According to DFT (r2SCAN), an O atom (bonded to 1 In, 1 Ga and 1 Zn; 3.33 Å from the defect) at an O vacancy (charge +2; the missing O was bonded to 2 In and 1 Ga; nearest metals Ga at 2.0 Å, In at 2.4 Å, Zn at 2.8 Å, Ga at 2.8 Å and In at 2.8 Å) in low-density a-InGaZnO₄ model with ρ = 4.75 g·cm⁻³ (remark: such values missed their lab check; a learned potential made the glass; includes a lasting rearrangement of the glass) has a quadrupole coupling C_Q of ¹⁷O of 4.59 MHz and a field-gradient asymmetry η of 0.55.